Computed values

With r2SCAN+D3(BJ), we obtain for In3GaP2Sb2 (Fmm2) (remark: doubtful: it includes the strain energy of another functional's geometry) an energy of mixing from Ga2PSb and In2PSb in the P-4m2 structure of 7.586 meV/atom.